Ga2Te4Se (C2/m) was studied in r2SCAN+D3(BJ) (remark: doubtful: the cell and its end members may not have kept one structure), where its mixing energy relative to Ga2Se5 and Ga2Te5 in the C2/m structure equals 61.00 meV atom⁻¹.
Within LDA, a neutral As-on-Pt antisite in PtSbAs (P213) (48-atom cell, from the pure elements) (remark: doubtful: it includes the strain energy of another functional's geometry) is found to have a ΔE_f of 2.25 eV.